According to PBEsol, Rb3Tl2AgO2S (P-4m2) (remark: doubtful: the cell and its end members may not have kept one structure) has a ΔE_mix vs. P4/mmm Rb5AgO2S and P4/mmm Tl5AgO2S of -4.044 meV/atom.
According to r2SCAN, Rb2Tl3AgO2S (Pmm2, No. 25) (remark: doubtful: the cell and its end members may not have kept one structure) has a ΔE_mix vs. P4/mmm Rb5AgO2S and P4/mmm Tl5AgO2S of -8.858 meV/atom.